Relaxed structures from a DFT study of these cases:
- an O vacancy near the interface of amorphous SiO2 on amorphous InGaZnO4
- an O vacancy with 2 N in place of 2 O beside it near the interface of amorphous SiO2 on amorphous InGaZnO4

They can include metastable forms and reference structures, such as a clean host or a free molecule. Learned potentials proposed many of the starting structures, and made any amorphous part.

A periodic cell (Ga20In20N2O147Si35Zn20, charge +5, net moment 1 μB), relaxed in r2SCAN:
244
Lattice="11 0 0 0 11 0 0 0 26.3236" pbc="T T T"
Si 9.408 10.099 0.088
Zn 8.849 2.087 0.317
O 7.746 10.093 0.257
O 4.683 10.282 0.301
Zn 0.567 5.763 0.446
O 10.001 0.564 0.511
O 6.796 1.913 0.466
O 1.688 7.421 0.546
Ga 6.287 0.165 0.736
O 2.008 2.447 0.668
O 4.695 3.683 0.685
O 1.953 10.318 0.745
In 5.508 5.804 1.028
O 9.666 5.978 0.954
O 6.771 7.484 1.139
O 10.136 9.05 1.095
In 0.872 0.895 1.566
In 8.785 7.578 1.786
Ga 1.011 8.707 1.828
O 9.238 3.224 1.85
Zn 2.964 3.733 1.897
O 1.148 4.791 2.16
O 6.099 10.937 2.535
Zn 4.539 9.601 2.574
Ga 10.74 3.72 2.747
O 4.26 5.552 2.675
O 2.706 8.642 2.836
Zn 7.913 2.576 2.951
O 10.978 7.545 3.043
O 0.593 10.353 3.105
O 0.559 2.135 3.246
O 3.553 0.124 3.414
O 8.213 8.671 3.492
O 6.232 2.935 3.594
O 3.538 3.053 3.655
Zn 3.649 7.141 3.68
Zn 7.559 10.44 3.719
O 6.855 5.58 3.779
Zn 0.84 5.984 3.795
Ga 5.252 4.488 3.857
In 5.089 1.296 4.027
Ga 2.196 10.118 4.038
O 8.587 1.087 4.05
O 5.165 8.37 4.167
O 10.284 4.546 4.398
Zn 6.866 7.45 4.44
In 10.632 0.802 4.624
In 9.949 8.322 4.699
O 2.381 6.306 4.946
Ga 2.581 2.354 5.055
In 8.315 4.986 5.144
O 6.379 0.066 5.329
O 1.661 0.793 5.417
O 4.775 4.814 5.63
O 8.506 7.009 5.629
O 2.201 9.222 5.624
O 10.118 10.088 5.71
Zn 5.317 9.4 5.817
O 4.278 1.994 5.993
O 0.122 7.148 6.043
In 7.888 1.354 6.143
O 1.751 3.646 6.168
O 7.266 3.44 6.304
Zn 10.774 3.741 6.269
Ga 3.036 5.082 6.256
O 9.932 1.958 6.356
Ga 1.838 7.641 6.448
Ga 5.403 3.561 6.904
O 3.98 10.166 6.992
O 6.181 8.142 7.056
O 9.329 4.915 7.165
In 1.771 10.616 7.223
O 3.102 6.596 7.409
Ga 9.875 6.754 7.35
Ga 4.497 0.886 7.568
Zn 9.869 9.975 7.611
O 3.651 4 7.849
O 7.986 10.785 7.85
Zn 5.114 6.816 7.947
O 5.814 2.068 8.081
O 9.124 8.255 8.134
Ga 7.868 4.17 8.241
O 1.499 8.71 8.189
Ga 7.362 8.954 8.17
O 6.09 4.94 8.274
O 2.764 1.201 8.367
Zn 10.151 1.759 8.41
Ga 2.174 3.021 8.389
O 0.155 0.106 8.498
O 0.347 3.34 8.637
O 0.268 6.243 8.653
O 8.344 2.429 8.783
O 5.538 10.664 8.77
Ga 7.075 0.998 9.077
In 2.165 7.027 9.368
Ga 10.569 4.828 9.547
Zn 4.557 4.268 9.601
O 4.357 7.683 9.611
O 8.675 5.209 9.706
Zn 0.726 9.523 9.936
O 7.147 8.384 9.983
O 2.827 3.074 10.21
In 4.664 9.652 10.293
O 3.32 5.574 10.523
Ga 7.788 6.624 10.563
In 2.636 1.099 10.707
O 5.809 3.114 10.672
O 2.56 10.036 10.733
O 7.447 0.346 10.781
O 10.32 10.284 11.02
O 1.241 7.866 11.129
O 0.28 4.88 11.247
Ga 4.588 6.733 11.294
In 8.419 9.522 11.346
O 4.56 0.595 11.404
O 6.285 5.958 11.422
Zn 2.156 4.312 11.526
O 9.646 2.225 11.6
O 8.918 7.412 11.793
N 5.877 2.961 11.982
Ga 10.665 0.724 12.145
O 4.592 8.481 12.113
O 1.29 1.551 12.21
In 7.804 1.75 12.303
In 0.02 6.804 12.455
Zn 10.312 3.744 12.575
Si 5.001 1.468 12.684
In 2.462 8.926 12.744
O 4.198 5.893 13.068
In 5.927 4.763 13.211
O 7.351 9.431 13.301
O 6.193 0.766 13.458
O 3.85 2.2 13.456
O 2.069 4.402 13.48
O 9.691 10.884 13.55
N 9.958 5.333 13.624
O 1.941 7.037 13.624
Ga 5.637 8.77 13.656
Zn 8.424 7.766 13.787
O 10.284 8.287 13.846
O 1.185 10.154 13.771
Si 2.847 5.745 14.017
In 1.901 2.323 14.16
O 10.809 2.683 14.18
O 6.457 7.245 14.325
Si 10.705 9.78 14.29
O 8.25 2.011 14.355
O 4.11 9.356 14.496
Zn 7.666 0.046 14.552
O 6.51 4.79 15.115
Si 9.55 2.504 15.204
Si 9.728 5.353 15.343
O 3.353 5.641 15.54
O 8.538 6.484 15.501
Si 6.887 6.27 15.593
O 9.199 3.933 15.873
O 10.362 9.902 15.871
O 2.121 2.097 16.106
O 0.064 5.76 16.115
Si 4.153 9.767 16.101
O 5.541 10.627 16.205
O 9.958 1.455 16.348
O 2.86 10.592 16.526
O 7.973 10.836 16.537
Si 9.62 10.958 16.833
O 4.451 3.774 17.023
O 6.435 6.825 17.005
O 4.374 8.464 17
Si 3.489 5.066 17.073
Si 2.507 1.039 17.231
Si 6.543 0.24 17.328
O 6.326 1.833 17.396
O 1.996 4.776 17.616
Si 0.559 5.519 17.652
Si 5.183 7.385 17.894
Si 4.992 2.593 17.988
O 3.835 1.467 18.072
O 4.18 6.139 18.072
O 1.303 0.849 18.273
O 0.668 7 18.28
O 9.951 10.719 18.366
O 10.492 4.62 18.459
O 6.514 10.541 18.76
Si 10.969 0.738 19.16
O 5.825 8.053 19.225
O 10.118 2.105 19.259
O 5.401 3.18 19.43
O 2.669 8.114 19.61
Si 10.331 3.627 19.732
Si 1.205 7.428 19.735
Si 5.914 9.552 19.903
O 4.393 9.939 20.28
O 3.171 4.124 20.432
O 0.231 8.508 20.441
O 0.346 0.15 20.596
O 0.685 3.599 20.598
O 9.081 4.127 20.649
Si 4.742 3.915 20.701
O 1.348 6.11 20.651
O 5.37 5.399 20.905
Si 3.384 8.832 20.88
Si 1.796 4.63 21.094
O 6.731 9.678 21.282
Si 0.688 9.775 21.358
O 2.256 9.605 21.731
O 4.123 7.683 21.767
O 4.96 3.04 22.044
Si 5.071 6.424 22.118
Si 8.829 3.969 22.233
O 7.543 3.058 22.55
O 6.506 6.998 22.557
O 1.944 4.661 22.705
O 6.095 0.834 22.796
O 8.954 8.057 22.841
O 10.912 9.804 22.752
Si 6.79 10.375 22.77
O 10.211 3.417 22.875
Si 6.117 2.427 22.986
O 8.597 5.405 23.016
O 8.382 10.632 23.018
Si 7.941 6.881 23.237
O 4.404 5.547 23.339
Si 9.479 9.508 23.36
Si 2.966 5.011 23.889
O 6.156 9.485 23.957
Si 10.625 3.4 24.432
O 5.791 2.807 24.552
O 0.768 2.279 24.7
O 3.026 3.646 24.803
O 2.414 6.273 24.768
O 7.734 6.925 24.865
O 9.715 9.531 24.959
O 9.152 3.119 25.131
O 10.952 4.849 25.12
O 2.949 9.026 25.097
O 3.009 0.863 25.173
Si 2.256 2.324 25.366
In 8.768 5.199 25.607
In 6.287 8.367 25.609
Si 2.872 7.507 25.711
Si 3.143 10.417 25.934
Si 5.958 3.207 26.102
O 4.433 7.219 26.172
O 6.899 4.541 26.31

A periodic cell (Ga20In20N2O147Si35Zn20, charge +6), relaxed in r2SCAN:
244
Lattice="11 0 0 0 11 0 0 0 26.3236" pbc="T T T"
O 6.908 4.545 0.043
Si 9.434 10.105 0.093
O 7.77 10.095 0.241
O 4.723 10.26 0.238
Zn 8.866 2.083 0.34
O 10.024 0.566 0.543
O 6.805 1.903 0.487
Zn 0.558 5.75 0.451
O 1.675 7.405 0.561
Ga 6.301 0.146 0.747
O 2.01 2.429 0.677
O 4.702 3.672 0.734
O 1.996 10.3 0.767
O 9.654 5.976 0.935
In 5.511 5.806 1.079
O 6.75 7.502 1.143
O 10.15 9.04 1.094
In 0.911 0.861 1.597
In 8.773 7.585 1.753
O 9.217 3.217 1.882
Zn 2.968 3.705 1.918
Ga 1.013 8.683 1.853
O 1.139 4.752 2.146
O 6.08 10.879 2.538
Zn 4.534 9.562 2.631
O 4.229 5.517 2.697
Ga 10.747 3.672 2.751
O 2.712 8.599 2.856
Zn 7.897 2.536 2.976
O 10.983 7.51 3.065
O 0.599 10.302 3.125
O 0.542 2.085 3.278
O 3.525 0.094 3.43
O 8.204 8.646 3.461
O 6.212 2.872 3.63
O 3.512 3.021 3.696
O 6.825 5.534 3.71
Zn 3.646 7.104 3.716
Zn 0.871 5.945 3.77
Zn 7.542 10.397 3.753
Ga 5.23 4.429 3.853
O 8.55 1.058 4.081
In 5.079 1.228 4.064
Ga 2.19 10.06 4.084
O 5.137 8.344 4.246
O 10.309 4.522 4.389
Zn 6.829 7.423 4.368
In 10.601 0.727 4.637
In 9.916 8.237 4.72
O 2.391 6.214 4.962
Ga 2.575 2.26 5.09
In 8.332 4.985 5.084
O 6.36 10.964 5.331
O 1.643 0.694 5.439
O 8.394 6.996 5.542
O 4.81 4.752 5.648
O 2.329 9.139 5.655
O 9.966 10.033 5.683
Zn 5.253 9.361 5.949
O 4.246 1.902 6.029
O 0.16 7.128 6.08
In 7.816 1.312 6.182
O 1.775 3.562 6.237
Zn 10.793 3.664 6.198
O 7.359 3.472 6.258
Ga 3.064 4.976 6.267
O 9.913 1.893 6.365
Ga 1.915 7.555 6.441
Ga 5.481 3.493 6.884
O 9.439 4.888 7.122
O 6.16 8.042 7.139
In 1.949 10.512 7.246
O 3.142 6.473 7.414
Ga 10.127 6.615 7.497
O 4.194 10.099 7.47
Zn 9.881 9.932 7.583
Ga 4.523 0.901 7.702
O 6.112 1.832 7.749
O 3.769 3.905 7.913
Zn 5.196 6.577 7.925
O 7.871 10.561 7.946
O 9.294 8.128 8.114
Ga 7.533 8.668 8.12
Ga 8.001 4.084 8.173
O 6.19 4.771 8.279
O 1.656 8.607 8.253
O 2.759 1.176 8.381
Zn 10.238 1.669 8.36
O 0.222 10.987 8.431
Ga 2.246 2.974 8.454
O 0.419 3.213 8.737
O 8.415 2.342 8.781
O 0.434 6.082 8.752
Ga 7.139 0.88 9.14
In 2.314 6.894 9.431
Ga 10.65 4.668 9.625
O 4.467 7.442 9.589
In 4.612 9.44 9.602
O 5.25 0.399 9.655
Zn 4.729 4.238 9.699
O 8.796 5.113 9.668
O 7.23 8.245 9.941
Zn 0.84 9.466 9.899
O 2.992 2.984 10.247
Ga 7.833 6.461 10.578
O 3.414 5.488 10.686
O 2.825 9.986 10.72
O 7.849 0.402 10.785
In 2.936 1.014 10.759
O 10.357 10.153 10.907
O 1.378 7.888 11.126
N 5.835 3.166 11.232
O 6.336 5.635 11.193
O 0.417 4.84 11.29
In 8.425 9.441 11.285
O 9.684 2.426 11.527
Ga 4.759 6.497 11.52
Zn 2.276 4.152 11.601
Ga 10.511 0.755 11.797
O 8.964 7.323 11.769
O 1.196 1.457 11.924
In 7.729 2.083 12.041
O 4.943 2.899 12.059
O 4.704 8.255 12.146
In 0.143 6.817 12.402
Zn 10.505 3.768 12.64
In 2.67 8.93 12.709
O 3.585 0.9 12.882
O 6.281 0.805 13.027
O 4.406 5.635 13.331
O 7.416 9.401 13.259
Si 4.946 1.56 13.379
O 9.789 10.956 13.401
O 2.176 4.277 13.515
N 10.124 5.37 13.598
O 2.087 6.999 13.578
Ga 5.734 8.641 13.641
Zn 8.546 7.714 13.726
O 10.403 8.356 13.7
O 1.308 10.233 13.791
In 1.726 1.498 13.976
Si 2.878 5.659 13.999
O 10.852 2.596 14.107
O 8.233 2.092 14.192
Si 10.759 9.847 14.169
Zn 7.787 0.111 14.263
O 6.653 7.249 14.444
O 4.191 9.263 14.488
O 4.831 2.41 14.681
In 5.176 4.343 14.905
Si 9.537 2.519 15.086
Si 9.918 5.375 15.307
O 3.379 5.562 15.602
O 8.825 6.597 15.552
O 10.339 9.947 15.736
O 9.315 3.961 15.766
O 6.815 4.948 15.76
Si 7.186 6.485 15.797
O 2.179 1.965 15.851
O 0.251 5.698 16.133
Si 4.186 9.746 16.071
O 5.495 10.715 16.119
O 9.908 1.471 16.24
O 7.937 10.867 16.412
O 2.849 10.522 16.477
Si 9.574 10.97 16.722
O 4.454 3.822 17.05
Si 2.488 1.002 17.101
O 6.734 7.246 17.121
O 4.448 8.521 17.061
Si 6.536 0.263 17.241
Si 3.515 5.16 17.218
O 6.308 1.86 17.38
Si 0.578 5.545 17.718
O 2.072 4.895 17.826
Si 5.356 7.516 17.945
O 3.772 1.497 17.973
Si 4.973 2.567 18.005
O 4.433 6.187 18.034
O 1.237 0.912 18.093
O 0.603 7.037 18.317
O 9.921 10.736 18.254
O 10.507 4.609 18.462
O 6.462 10.558 18.677
Si 10.951 0.744 19.05
O 10.103 2.104 19.224
O 5.333 3.148 19.45
O 5.843 8.113 19.356
O 2.642 8.112 19.628
Si 10.32 3.614 19.736
Si 1.17 7.44 19.775
Si 5.901 9.652 19.919
O 4.364 9.987 20.286
O 3.148 4.137 20.448
O 0.411 0.138 20.451
O 0.195 8.508 20.484
O 0.669 3.584 20.611
O 9.068 4.119 20.646
Si 4.714 3.919 20.732
O 1.31 6.102 20.663
O 5.351 5.402 20.899
Si 3.372 8.853 20.884
Si 1.768 4.627 21.117
Si 0.676 9.814 21.329
O 6.738 9.838 21.274
O 2.234 9.619 21.734
O 4.119 7.707 21.765
O 4.938 3.055 22.076
Si 5.066 6.443 22.11
Si 8.814 3.996 22.236
O 6.512 7.015 22.52
O 7.516 3.106 22.567
O 1.93 4.655 22.724
O 10.855 9.944 22.688
Si 6.768 10.429 22.806
O 6.065 0.878 22.885
O 10.187 3.422 22.881
O 8.947 8.111 22.855
Si 6.1 2.472 23.032
O 8.61 5.446 23.005
O 8.348 10.682 23.104
Si 7.936 6.921 23.23
O 4.391 5.567 23.331
Si 9.474 9.564 23.372
Si 2.967 5.007 23.9
O 6.13 9.46 23.925
Si 10.623 3.399 24.433
O 5.79 2.867 24.59
O 0.771 2.288 24.698
O 3.033 3.639 24.812
O 2.403 6.258 24.785
O 7.705 6.943 24.857
O 9.783 9.566 24.958
O 10.939 4.858 25.112
O 2.944 9.006 25.102
O 3.003 0.851 25.173
O 9.158 3.124 25.153
Si 2.257 2.315 25.373
In 8.741 5.214 25.588
In 6.23 8.377 25.614
Si 2.861 7.492 25.729
Si 3.159 10.403 25.928
Si 5.967 3.211 26.151
O 4.418 7.198 26.194

A periodic cell (Ga20In20N2O147Si35Zn20, charge +6), relaxed in r2SCAN:
244
Lattice="11 0 0 0 11 0 0 0 26.3236" pbc="T T T"
O 6.847 4.464 0.086
Si 9.393 9.999 0.06
Zn 8.777 1.966 0.245
O 7.724 9.972 0.186
O 6.723 1.804 0.387
Zn 0.555 5.677 0.409
O 4.57 10.224 0.381
O 9.937 0.472 0.528
O 1.687 7.31 0.582
Ga 6.243 0.041 0.678
O 1.914 2.329 0.683
O 4.628 3.601 0.703
O 1.849 10.21 0.794
In 5.41 5.733 1.042
O 9.671 5.893 1.046
O 6.727 7.376 1.085
O 10.096 8.959 1.103
In 0.774 0.786 1.608
O 9.184 3.155 1.755
In 8.705 7.502 1.778
Ga 1.012 8.609 1.833
Zn 2.935 3.549 1.913
O 1.151 4.665 2.107
O 6.099 10.902 2.494
Zn 4.524 9.579 2.593
Ga 10.693 3.626 2.659
O 4.219 5.526 2.73
Zn 7.903 2.475 2.911
O 2.664 8.606 2.879
O 10.988 7.481 3.057
O 0.456 2.038 3.236
O 0.526 10.24 3.284
O 3.539 0.111 3.412
O 8.123 8.57 3.492
O 6.241 2.943 3.58
O 3.558 2.961 3.706
Zn 0.866 5.882 3.65
Zn 3.644 7.129 3.723
Zn 7.51 10.369 3.721
Ga 5.231 4.469 3.887
O 6.788 5.628 3.914
O 8.556 1.027 4.016
In 5.105 1.275 4.009
Ga 2.219 10.09 4.097
O 5.099 8.384 4.24
O 10.268 4.505 4.287
Zn 6.805 7.484 4.624
In 9.937 8.41 4.582
In 10.604 0.719 4.688
O 2.24 6.307 4.982
In 8.319 4.901 5.064
Ga 2.65 2.278 5.162
O 6.309 0.003 5.283
O 1.687 0.716 5.457
O 4.7 4.777 5.649
O 8.728 6.917 5.615
O 2.632 9.245 5.701
O 9.595 10.116 5.736
Zn 5.066 9.486 5.92
In 7.898 1.174 6.132
O 1.73 3.63 6.072
Zn 10.804 3.639 6.087
O 4.327 1.949 6.16
O 9.909 1.932 6.313
O 7.26 3.337 6.3
Ga 2.967 5.054 6.292
O 0.134 7.816 6.287
Ga 1.969 7.685 6.373
Ga 5.409 3.534 6.881
O 6.273 8.141 6.902
O 9.423 4.792 7.012
Ga 9.927 6.638 7.155
In 2.098 10.607 7.307
O 3.159 6.629 7.365
Zn 10.359 9.497 7.444
O 4.333 10.22 7.647
Zn 5.229 6.761 7.835
O 3.532 4.047 7.896
O 7.566 10.932 7.946
Ga 4.536 1.022 7.957
Ga 7.417 9.081 7.983
Ga 7.93 4.131 8.105
O 0.208 0 8.203
O 6.143 4.963 8.164
O 9.075 8.05 8.211
Zn 10.202 1.635 8.304
O 1.669 8.782 8.345
O 5.766 2.322 8.378
O 2.728 1.245 8.509
O 0.336 6.156 8.478
Ga 2.18 3.007 8.601
O 8.432 2.458 8.789
O 0.373 3.228 8.799
Ga 7.081 1.199 9.309
In 2.179 6.989 9.33
Ga 10.605 4.801 9.494
O 8.753 5.365 9.468
Zn 4.579 4.241 9.559
O 4.49 7.525 9.556
Ga 8.421 7.168 9.841
O 7.136 8.661 9.826
In 4.782 9.499 9.919
O 5.114 0.515 9.953
Zn 0.942 9.648 10.041
O 3.124 3.059 10.329
O 3.233 5.591 10.561
O 10.404 10.566 10.722
In 3.107 1.099 10.921
N 6.152 4.571 10.934
O 2.861 10.081 10.919
O 7.625 0.563 10.966
O 1.396 7.958 11.129
O 7.082 3.826 11.18
O 0.305 4.974 11.198
O 6.326 5.799 11.264
Ga 4.529 6.671 11.322
O 9.169 7.685 11.399
Zn 2.083 4.202 11.494
In 8.58 9.74 11.458
O 9.544 2.54 11.639
Ga 10.616 1.037 11.81
O 1.294 1.746 11.943
O 4.743 8.351 12.109
In 0.141 6.865 12.391
In 7.755 1.979 12.466
Zn 10.147 4.051 12.654
In 2.622 8.975 12.804
O 3.621 1.325 13.114
O 4.323 5.74 13.072
O 9.69 10.959 13.194
O 6.177 0.465 13.418
O 7.502 9.195 13.369
Si 5.098 1.581 13.539
O 5.729 3.033 13.487
O 2.176 4.266 13.463
Zn 8.61 7.395 13.511
N 9.769 5.697 13.573
O 2.055 6.988 13.595
O 10.367 8.44 13.616
Ga 5.775 8.549 13.664
O 1.262 10.325 13.676
Si 2.887 5.653 13.927
In 1.723 2.122 14.001
Si 10.73 9.935 14.04
O 10.721 2.658 14.129
O 6.577 6.988 14.417
O 8.194 1.875 14.485
In 5.566 4.841 14.502
O 4.236 9.16 14.544
Zn 7.795 10.843 14.523
Si 9.508 2.55 15.214
Si 9.806 5.492 15.268
O 3.585 5.506 15.434
O 10.274 10.129 15.587
O 9.173 4.049 15.678
O 2.499 2.135 15.827
O 8.809 6.694 15.843
O 0.231 5.618 16.026
Si 7.202 6.583 15.963
O 6.704 5.067 16.091
Si 4.173 9.731 16.106
O 5.546 10.621 16.21
O 9.899 1.58 16.433
O 2.874 10.624 16.354
O 7.986 10.796 16.59
Si 9.634 0.02 16.766
O 4.542 3.715 16.946
Si 2.606 1.09 17.048
O 6.606 7.58 17.05
Si 3.649 5.061 17.063
O 4.226 8.568 17.199
Si 6.556 0.19 17.366
O 6.383 1.797 17.421
O 2.164 4.85 17.594
Si 0.642 5.445 17.594
O 4.499 6.129 17.915
O 1.313 1.046 17.984
O 3.88 1.448 17.999
Si 5.051 2.564 17.99
Si 5.244 7.562 17.959
O 10.141 10.632 18.216
O 0.647 6.911 18.265
O 10.643 4.443 18.368
O 6.399 10.521 18.809
Si 0.117 0.694 19.009
O 10.168 1.971 19.262
O 5.373 3.212 19.416
O 5.739 8.062 19.407
Si 10.402 3.506 19.681
Si 1.13 7.343 19.746
O 2.63 7.976 19.686
Si 5.813 9.585 20.021
O 0.676 0.045 20.351
O 3.188 4.25 20.419
O 0.151 8.451 20.396
O 4.275 9.901 20.406
O 9.124 4.021 20.545
O 0.745 3.479 20.574
Si 4.739 3.941 20.712
O 1.186 6.03 20.68
O 5.444 5.379 20.988
Si 3.313 8.719 20.967
Si 1.767 4.589 21.1
Si 0.654 9.726 21.279
O 6.654 9.739 21.379
O 2.142 9.403 21.838
O 4.085 7.598 21.853
O 4.902 3.007 22.018
Si 8.806 3.939 22.128
Si 5.062 6.369 22.213
O 7.492 3.063 22.47
O 10.709 9.985 22.537
O 1.916 4.576 22.709
O 6.444 7.001 22.747
O 10.158 3.379 22.836
O 8.593 5.42 22.785
O 8.902 8.082 22.838
O 6.013 0.858 22.892
Si 6.677 10.391 22.888
Si 6.076 2.455 22.982
Si 7.972 6.832 23.223
O 8.25 10.625 23.216
O 4.366 5.449 23.387
Si 9.424 9.536 23.351
Si 2.92 4.911 23.912
O 5.98 9.511 24.054
Si 10.539 3.337 24.399
O 5.76 2.899 24.53
O 0.673 2.212 24.696
O 2.945 3.544 24.826
O 2.347 6.174 24.784
O 7.849 6.812 24.868
O 9.825 9.503 24.926
O 9.058 3.051 25.085
O 10.863 4.775 25.123
O 2.867 8.943 25.133
O 2.892 0.755 25.196
Si 2.154 2.226 25.377
In 6.291 8.203 25.529
In 8.731 5.083 25.739
Si 2.833 7.414 25.71
Si 3.057 10.328 25.978
Si 5.902 3.146 26.112
O 4.403 7.121 26.123

A periodic cell (Ga20In20N2O147Si35Zn20, charge +4), relaxed in r2SCAN:
244
Lattice="11 0 0 0 11 0 0 0 26.3236" pbc="T T T"
O 6.867 4.511 0.011
Si 9.421 10.075 0.057
O 7.751 10.054 0.193
O 4.677 10.26 0.31
Zn 8.818 2.065 0.366
O 9.978 0.541 0.539
O 6.77 1.871 0.453
Zn 0.543 5.743 0.469
O 1.685 7.382 0.555
O 1.979 2.4 0.707
O 4.664 3.649 0.701
Ga 6.293 0.115 0.753
O 1.935 10.284 0.778
In 5.473 5.777 1.032
O 9.643 5.975 0.988
O 6.745 7.457 1.127
O 10.126 9.015 1.071
In 0.842 0.846 1.615
In 8.744 7.581 1.809
Ga 1.033 8.678 1.849
O 9.194 3.232 1.881
Zn 2.958 3.664 1.945
O 1.147 4.754 2.155
O 6.126 10.917 2.555
Ga 10.729 3.696 2.747
O 4.272 5.554 2.708
Zn 4.582 9.591 2.678
O 2.718 8.63 2.862
Zn 7.925 2.538 3.04
O 10.989 7.524 3.041
O 0.586 10.299 3.176
O 0.483 2.089 3.26
O 3.568 0.123 3.433
O 8.189 8.657 3.52
O 6.205 2.958 3.559
O 3.502 3.018 3.709
Zn 3.687 7.154 3.729
O 6.871 5.657 3.837
Zn 0.874 5.967 3.78
Zn 7.537 10.429 3.829
Ga 5.311 4.539 3.88
O 8.548 1.089 4.147
In 5.085 1.316 4.077
Ga 2.217 10.112 4.084
O 5.148 8.406 4.291
O 10.327 4.566 4.384
Zn 6.859 7.512 4.626
In 10.607 0.788 4.703
In 9.966 8.345 4.676
O 2.392 6.293 4.952
Ga 2.602 2.328 5.149
In 8.368 5.012 5.128
O 6.337 0.058 5.367
O 1.672 0.75 5.44
O 4.785 4.824 5.641
O 8.584 7.016 5.675
O 2.493 9.234 5.674
O 9.912 10.097 5.724
Zn 5.148 9.492 5.974
O 4.272 1.986 6.076
O 0.191 7.28 6.055
O 1.765 3.653 6.217
Zn 10.803 3.73 6.241
In 7.832 1.345 6.296
O 7.322 3.495 6.255
Ga 3.045 5.08 6.275
O 9.928 1.98 6.368
Ga 1.929 7.678 6.44
Ga 5.465 3.595 6.901
O 6.243 8.141 6.998
O 9.423 4.912 7.132
Ga 9.964 6.743 7.329
In 2.038 10.616 7.277
O 3.148 6.6 7.408
Zn 10.046 9.902 7.632
O 4.255 10.221 7.595
Ga 4.52 1.029 7.817
O 6.05 2.021 7.907
O 3.705 4.031 7.891
Zn 5.195 6.765 7.872
O 7.797 10.797 8.02
O 9.213 8.243 8.137
Ga 7.484 8.92 8.086
Ga 7.959 4.177 8.202
O 6.173 4.945 8.22
O 1.59 8.74 8.219
O 0.277 0.124 8.338
O 2.747 1.317 8.409
Zn 10.262 1.755 8.379
Ga 2.207 3.086 8.494
O 0.327 6.235 8.643
O 8.447 2.43 8.743
O 0.398 3.357 8.765
Ga 7.107 1.124 9.284
In 2.174 7.06 9.388
O 4.466 7.633 9.537
Zn 4.543 4.43 9.642
Ga 10.601 4.862 9.604
O 8.714 5.272 9.644
O 5.132 0.626 9.824
O 7.144 8.542 9.902
In 4.705 9.614 9.885
Zn 0.917 9.677 10.009
O 3.024 3.146 10.273
Ga 7.9 6.781 10.445
O 3.298 5.718 10.597
O 10.358 10.537 10.737
O 6.747 3.275 10.794
O 2.787 10.17 10.774
In 3.038 1.186 10.851
O 7.569 0.5 10.982
N 5.842 4.046 11.145
O 1.362 8.018 11.155
O 0.345 4.983 11.287
Ga 4.657 6.847 11.325
In 8.566 9.634 11.301
O 6.431 6.187 11.427
Zn 2.173 4.337 11.531
O 9.163 7.587 11.469
O 9.63 2.52 11.592
Ga 10.634 0.97 11.87
O 1.287 1.711 11.974
O 4.703 8.611 12.053
In 7.806 2.027 12.345
In 0.097 6.859 12.445
Zn 10.196 4.019 12.69
In 2.616 8.93 12.806
O 3.636 1.315 13.002
O 4.299 5.964 13.072
O 7.598 9.309 13.183
O 5.934 2.67 13.335
In 6.052 4.904 13.271
O 9.839 10.974 13.293
Si 5.107 1.348 13.522
O 2.336 4.254 13.472
N 9.643 5.645 13.572
O 1.993 6.944 13.587
Zn 8.565 7.492 13.582
Ga 5.761 8.936 13.619
O 10.376 8.403 13.704
O 1.328 10.251 13.741
O 5.93 0.047 13.759
In 1.782 2.174 13.983
Si 2.95 5.695 14
Si 10.8 9.891 14.112
O 10.762 2.699 14.17
O 8.243 1.799 14.37
O 6.569 7.376 14.359
Zn 7.936 10.835 14.397
O 4.104 9.122 14.559
Si 9.495 2.497 15.181
O 6.503 4.956 15.201
Si 9.631 5.419 15.271
O 3.422 5.61 15.537
O 9.063 3.951 15.692
Si 6.939 6.435 15.671
O 10.324 10.058 15.664
O 2.541 1.96 15.795
O 8.568 6.552 15.813
O 0.046 5.595 16.043
Si 4.065 9.579 16.147
O 5.454 10.418 16.331
O 9.857 1.523 16.405
O 2.788 10.47 16.519
O 7.949 10.74 16.518
Si 9.588 10.971 16.763
O 4.487 3.674 16.988
Si 3.521 4.97 17.042
O 6.359 6.986 17.039
Si 2.559 0.991 17.076
O 4.129 8.339 17.146
Si 6.521 0.095 17.332
O 6.296 1.696 17.369
O 2.011 4.644 17.524
Si 0.559 5.377 17.568
O 1.225 1.052 17.97
O 3.807 1.388 18.044
Si 4.989 2.494 17.971
Si 5.082 7.326 17.966
O 4.203 5.982 18.115
O 0.689 6.85 18.23
O 10.034 10.649 18.253
O 10.528 4.468 18.425
O 6.498 10.456 18.802
Si 0.044 0.702 19.01
O 10.114 1.985 19.313
O 5.711 7.988 19.312
O 5.376 3.088 19.419
O 2.647 7.995 19.625
Si 10.343 3.523 19.73
Si 1.174 7.312 19.692
Si 5.844 9.499 19.945
O 0.628 0.029 20.336
O 4.319 9.876 20.343
O 3.164 4.093 20.419
O 0.183 8.411 20.357
O 0.69 3.499 20.616
O 9.092 4.044 20.64
Si 4.731 3.852 20.685
O 1.28 6.022 20.652
O 5.388 5.321 20.919
Si 3.34 8.716 20.907
Si 1.781 4.561 21.095
Si 0.67 9.694 21.237
O 6.669 9.649 21.321
O 4.098 7.578 21.789
O 2.175 9.413 21.776
O 4.931 2.984 22.036
Si 5.076 6.344 22.133
Si 8.815 3.926 22.226
O 10.757 9.916 22.528
O 7.514 3.03 22.552
O 6.499 6.954 22.566
O 1.949 4.603 22.705
O 6.032 0.807 22.84
Si 6.701 10.338 22.808
O 10.182 3.372 22.902
O 8.944 8.046 22.864
Si 6.085 2.403 22.999
O 8.601 5.383 22.967
O 8.278 10.6 23.107
Si 7.944 6.846 23.234
Si 9.447 9.524 23.331
O 4.411 5.47 23.36
Si 2.955 4.968 23.899
O 6.034 9.431 23.962
Si 10.59 3.373 24.462
O 5.76 2.809 24.557
O 0.734 2.255 24.737
O 2.398 6.254 24.742
O 2.987 3.618 24.837
O 7.735 6.882 24.863
O 9.82 9.585 24.91
O 10.918 4.829 25.141
O 2.926 9.003 25.122
O 2.976 0.832 25.204
O 9.122 3.096 25.17
Si 2.222 2.292 25.405
In 6.261 8.327 25.605
In 8.742 5.172 25.66
Si 2.854 7.474 25.707
Si 3.134 10.389 25.968
Si 5.93 3.172 26.118
O 4.414 7.173 26.154
